First-principles data

When a sheet of Bi2Te3 (-1% biaxial strain in its plane) is calculated with PBEsol, the E_vac − E_VBM is 5.34 eV.